PBEsol ΔSCF on r2SCAN geometries predicts that Bi at the Y position in bixbyite Y2O3 (charge -2, on the Y site with 6 O at 2.25 to 2.33 Å, atom: O with 3 Y at 2.13 to 2.23 Å, 3.4 Å from the defect) (remark: such values missed their lab check) has a core-level O 1s binding-energy shift (relative to the perfect crystal) of -1.24 eV. optB88-vdW//rev-vdW-DF2 predicts that the elementary step RhCl(CO)2* + Si* ⟶ Rh(CO)2* + SiCl* on Si-precovered Rh(211) at 3.7 Si per nm² (surface cell area 1.07 nm²) (remark: the same calculation in rev-vdW-DF2 missed its lab check on clean surfaces' barriers; a bond is so stretched that an adsorbate may be little more than its pieces; a ligand is bound by another atom than usual; an adsorbed state may be short-lived; it may split as it lands) has an activation barrier from the separately adsorbed reactants of 0.54 eV. HSE06 hybrid DFT gives Re at the Sr position in cubic SrTiO3 (chemical potentials referenced to the elemental phases) (remark: an unsure finite-size correction; a hybrid suits this metal reservoir poorly; not checked against measurements) a formation energy with Fermi level at valence band top (charge +5) of -4.29 eV. r2SCAN on HSE06 geometries gives a Ba–Li defect pair (Ba_Hf–Li_i) in monoclinic HfO2 (P21/c, no. 14) (charge 0, spin 1/2, about C1 symmetry, nucleus: Li with 4 O at 1.82 to 1.96 Å and 3 Hf at 2.63 to 2.72 Å, part of the defect, 2.88 Å from the atom with the most spin) (remark: this charge is never the stable one) an isotropic ⁷Li hyperfine coupling a of -1.70 MHz, an axial ⁷Li hyperfine coupling b (A∥ = a + 2b) of 1.56 MHz, a quadrupole coupling eQVzz/h of ⁷Li of -0.26 MHz and a net spin on the atom (in its Voronoi cell) of -0.003 electrons. PBEsol on r2SCAN geometries gives Rh diffusion via vacancies in intermetallic AuAl2 (Fm-3m, no. 225) (on the Al sublattice, in a pair with one Al vacancy) (remark: not checked against measurements) a solute-vacancy binding energy (positive if they attract) of 1.24 eV. r2SCAN+rVV10 gives an N atom (bonded to H, N and C) of intact adsorbed benzotriazole on hydroxylated anatase TiO2(001) at a terminal OH coverage of 4.7 nm⁻² (adsorbed at a surface density of 0.78 × 10¹⁴ per cm²) (remark: the real surface's full reconstruction is left out) a bond length N-H of 1.01 Å, a bond length N-N of 1.34 Å, a bond length N-C of 1.35 Å and a height above the adsorbate-free surface's top heavy atom of 1.0 Å. r2SCAN meta-GGA predicts that one H atom captured in an O vacancy in a-GaSnZnO_x (Ga:Sn:Zn = 1:2:4) (q = 0, H–Ga = 1.58 Å, nearest O at 2.78 Å from H) (remark: a learned potential made the glass) has a Bader charge of H of -0.41 e. HSE06 hybrid DFT gives a Sc–vacancy defect pair (Sc_Ga–v_N) in wurtzite GaN (P63mc, no. 186) (charge -1, spin 1, about Cs symmetry, nucleus: Ga with 4 N at 1.92 to 1.95 Å, 5.42 Å from the atom with the most spin, mean of 2 alike) (remark: the ground state is unsure; the isotropic part lacks core polarization) an isotropic ⁶⁹Ga hyperfine coupling a of 36.2 MHz and an axial ⁶⁹Ga hyperfine coupling b (A∥ = a + 2b) of 1.97 MHz. a mean-field microkinetic model on r2SCAN+rVV10//rev-vdW-DF2 (worse than guessing on published processes) predicts that thermal ALD of PtSi on Si-terminated PtSi(011) (axes b < a < c) from Pt(CH3)2(cod), then SiH4, then H2 (doses: 10 Pa for 2 s then 100 Pa for 10 s then 100 Pa for 10 s, with 5 s purges, cod: 1,5-cyclooctadiene) (remark: this model missed its lab check; growth from the precursor alone may be false; the model has no sink for the precursor's carbon, so any that stays limits growth; saturation is unsure, as dense layers rebuild the surface; no growth of PtSi; that may be false, as this functional puts deposition too far uphill) has a net Pt growth per cycle (100 °C) of 0.0052 atoms/nm², a net Si growth per cycle (100 °C) of 0.0053 atoms/nm², a net Pt growth per cycle (300 °C) of 0.00 atoms/nm² and a net Si growth per cycle (300 °C) of 0.00 atoms/nm². LAK on r2SCAN geometries predicts that an In atom (bonded to 6 O at 2.12 to 2.48 Å) in non-crystalline In-Ga oxide of metal composition In:Ga = 2:1 (pristine structure from quench run 5) (remark: such values missed their lab check, which had only other elements; a learned potential made the glass) has a quadrupole coupling C_Q of ¹¹⁵In of 255 MHz. DFT (PBEsol) predicts that a periodically ordered alloy containing 1 B_In per 8 In lattice sites in indium phosphide InP (F-43m, no. 216) (charge-neutral In7BP8 cell with F-43m symmetry, under [111] uniaxial tensile stress, remaining stresses zero) (remark: the structure may change to another form before the highest stress) has a true tensile stress (at 6.9% tensile strain) of 4.35 GPa, a true tensile stress (at 9.4% tensile strain) of 5.64 GPa, a true tensile stress (at 11.9% tensile strain) of 7.14 GPa, a true tensile stress (at 14.4% tensile strain) of 8.46 GPa, a true tensile stress (at 16.9% tensile strain) of 9.56 GPa and a true tensile stress (at 19.4% tensile strain) of 10.4 GPa. optB86b-vdW on r2SCAN geometries gives Ir diffusion via vacancies in titanium nitride TiN (Fm-3m, no. 225) (on the N sublattice, in a pair with one N vacancy) (remark: not checked against measurements) a solute-vacancy binding energy (positive if they attract) of 0.04 eV. r2SCAN with HSE06 band edges predicts that interstitial Cr in InAlP2 (P-4m2) (remark: a lower state may be missing; a charge may not be stable) has a zero phonon line (electron capture at charge +2) of 1.99 eV, a relaxation energy (electron capture at charge +2) of 0.18 eV, a mean phonon energy (electron capture at charge +2) of 39 meV, a lower bound on the Huang Rhys factor (electron capture at charge +2) of 4.6, a classical barrier to nonradiative capture (electron capture at charge +2) of 4.57 eV and an emission width at 300 K (electron capture at charge +2) of 0.25 eV. r2SCAN meta-GGA predicts that tetragonal HfO2:La,V (P42/nmc, 9.38% La and 9.38% V relative to all cations) (zero pressure, one Hf26La3V3O64 SQS) (remark: not checked against measurements; the tetragonal cell is distorted, and is tetragonal only on average) has a mean optical permittivity of 4.86. HSE06 ΔSCF on r2SCAN geometries predicts that a Zn atom (with a share of the trapped electrons; neighbours O at 1.94, 1.99 and 2.00 Å; nearest metal In at 2.82 Å; 3.69 Å from the defect) at interstitial H (charge -1; as a hydroxyl; nearest metals Ga at 2.5 Å, In at 2.7 Å, In at 2.8 Å, In at 3.0 Å and Ga at 3.0 Å) in amorphous In-Ga-Zn oxide (In:Ga:Zn = 2:3:1) (remark: not checked against measurements; a learned potential made the glass; it may ionize in a larger cell; metals trap two of the electrons, and in HSE06 such forms are almost never as stable as charge +1; without the cell's charged background, about 0.2 eV higher per unit of positive charge) has a core-level Zn 2p binding-energy shift (relative to its element's mean in the defect-free film) of -0.54 eV. r2SCAN meta-GGA predicts that Au at an interstitial site in Al7BN8 (Cm, no. 8) (ordered alloy) has a distance from the Au atom to its nearest neighbour, B (charge +2) of 2.01 Å, a distance from the Au atom to its nearest neighbour, B (charge +1) of 1.95 Å, a distance from the Au atom to its nearest neighbour, B (charge -1) of 1.93 Å, a distance from the Au atom to its nearest neighbour, B (charge -2) of 1.95 Å and a distance from the Au atom to its nearest neighbour, B (charge -3) of 1.98 Å. r2SCAN+rVV10 gives polar orthorhombic (Pca21) ZrO2 with Ga on 6.25% of the cation sites and compensating vacancies on 1.56% of the O sites ((001) film at -2% biaxial strain, one quasi-random Zr30Ga2O63 cell, uniform polarization reversal through the tetragonal structure) (remark: not checked against measurements) a switching barrier of 47.0 meV per formula unit, an energy of the reversed state relative to the start, with the dopants left in place of 40.3 meV per formula unit and a spontaneous polarization (half the charge switched along c) of 51.2 μC/cm². r2SCAN meta-GGA predicts that an O atom (bonded to 4 In; 2.65 Å from the defect) at an O vacancy (charge 0; the missing O was bonded to 2 In and 2 Zn; nearest metals Zn at 1.5 Å, In at 1.9 Å, In at 2.3 Å, Zn at 2.3 Å and Zn at 3.5 Å) in amorphous In-Ga-Zn oxide (In:Ga:Zn = 3:1:1) (remark: not checked against measurements; a learned potential made the glass; it may ionize in a larger cell; with the core hole its sign may differ) has an initial-state O 1s binding-energy shift (relative to its element's mean in the defect-free film) of 0.30 eV and an initial-state O 1s binding-energy shift (relative to the same atom without the defect) of 0.19 eV. r2SCAN meta-GGA gives InN (P63mc) with Ge on 1.39% of the In sites (4.5×10²⁰ cm⁻³) (periodic array of neutral dopants, at the undoped r2SCAN lattice) (remark: not checked against measurements) a change from spin-orbit coupling in the Fermi level's depth in the band (undoped host with as many electrons in rigid bands) of -0.003 eV. r2SCAN ΔSCF on HSE06 geometries predicts that a Hf atom (bonded to 7 O at 2.01 to 2.71 Å and 1 N at 2.25 Å; at the SiO2/HfO2 interface nearest the channel's upper face) in a stack of HfO2 on (001) Si with a nitrided SiO2 IL (remark: atoms' shifts narrowly missed their lab check; one small model of the interface; a final state kept from drawing electrons into an empty level; the frozen core made Hf's shifts 21% too large in test molecules) has a core-level Hf 4f binding-energy shift (relative to the mean line inside the amorphous HfO2) of 0.52 eV. LAK on r2SCAN geometries predicts that an O atom (bonded to 3 Ga at 1.82 to 1.94 Å) in am-Ga2O3 (pristine structure from quench run 5) (remark: such values missed their lab check; a learned potential made the glass) has a quadrupole coupling C_Q of ¹⁷O of 5.27 MHz. HSE06 on r2SCAN+rVV10 geometries gives wurtzite AlN with Be on 16.7% of the cation sites and Zr on 16.7% of the cation sites (stress-free, one quasi-random Al32Be8Zr8N48 cell) (remark: this method missed its lab check) a calculated band gap (counting any defect levels) of 3.36 eV. PBEsol on rescaled r2SCAN geometries gives P at an interstitial site in intermetallic OsAl (Pm-3m, no. 221) (PH3/H2 atmosphere at 1 bar per gas, in the absence of compound formation) (remark: not checked against measurements) a log10 of the solubility in P atoms per host atom (100 °C) of -46.3, a log10 of the solubility in P atoms per host atom (400 °C) of -25.5 and a log10 of the solubility in P atoms per host atom (800 °C) of -15.7. DD-r2SCAN predicts that a N–Si defect pair (N_O–Si_Ga) in indium gallium zinc oxide InGaZnO4 (P2/m, no. 10) (ordered-cation model, O site with local environment Ga×2, Zn×2, mean 2.03 Å, N↑ − N↓ equivalent to 1 μB at q = +1 and 0 μB at q = 0) (remark: such values missed their lab check) has an emission width at 0 K (hole capture at charge 0) of 0.45 eV. optB88-vdW//rev-vdW-DF2 predicts that the reaction Cu(Me-amd)* + H* → Cu* + HMe-amd* on Al/Cu-terminated θ-CuAl2(101) (HMe-amd: N,N'-dimethylacetamidine, Me-amd: N,N'-dimethylacetamidinate) (remark: this method puts whole depositions too far uphill) has a reaction energy (each species adsorbed separately) of 0.58 eV. r2SCAN on HSE06 geometries gives a Mg–S defect pair (Mg_Si–S_O) in low quartz (SiO2) (charge -1, spin 1/2, about C1 symmetry, nucleus: O with 1 Si at 1.57 Å and 1 Mg at 1.89 Å, 2.67 Å from the atom with the most spin) a quadrupole coupling eQVzz/h of ¹⁷O of -2.19 MHz and a net spin on the atom (in its Voronoi cell) of 0.142 electrons. B2GP-PLYP-D3(BJ)//ωB97X-D3(BJ) predicts that the gas-phase dissociative ionization e⁻ + Cr(CO)4(CNMe) → Cr(CO)3(CNMe) + CO⁺ + 2 e⁻ (CNMe: methyl isocyanide) (remark: this method's mean absolute error is over its lab check's limit) has a thermochemical threshold energy at 0 K of 15.86 eV. r2SCAN on HSE06 geometries gives an Al–Au defect pair (Al_Si–Au_Si) in Si-I (net charge 0, S = 1 spin state, roughly trigonal (C_3v)) (remark: the ground state is unsure) a net spin on all the Al atoms of 0.03 electrons, a net spin on all the Au atoms of 0.29 electrons and a net spin on all the Si atoms of 1.69 electrons. r2SCAN meta-GGA gives interstitial vanadium diffusion in hafnium nitride HfN (Fm-3m, no. 225) (remark: not checked against measurements) a migration barrier (in all three dimensions) of 0.88 eV and a solution energy at the highest saddle (against bulk V) of 9.45 eV. r2SCAN with semicore states predicts that an O atom (bonded to 3 In and 1 Zn at 2.02 to 2.19 Å) in non-crystalline In-Zn oxide of metal composition In:Zn = 5:1 (pristine structure from quench run 6) (remark: such values missed their lab check; a learned potential made the glass) has a quadrupole coupling C_Q of ¹⁷O of -1.61 MHz. ωB97M-V/SMD//B3LYP-D4 with 12 explicit outer waters and a learned potential's vibrations gives the aqueous conversion of [Mg(SO4)(OH)(H2O)4]⁻ (octahedral, singlet, ligand bound by 1 sulfuryl O) to [Mg(SO4)(OH)(H2O)3]⁻ (trigonal bipyramidal, singlet, ligand bound by 1 sulfuryl O) (balanced by liquid water; ligand, in any protonation state: sulfate) (remark: not checked against measurements; unsure by about 10 kJ/mol) a standard Gibbs energy change at 25 °C of 38.0 kJ/mol. r2SCAN on HSE06 geometries gives a C–Mg defect pair (C_N–Mg_B) in cubic BN (charge +1, spin 1/2, about C1 symmetry, nucleus: N with 3 B at 1.52 to 1.53 Å and 1 Mg at 1.93 Å, with the most spin) (remark: probably depends on the cell's size; in a test radical the isotropic part was over 25% off the all-electron value) an isotropic ¹⁴N hyperfine coupling a of 16.6 MHz and an axial ¹⁴N hyperfine coupling b (A∥ = a + 2b) of 15.4 MHz.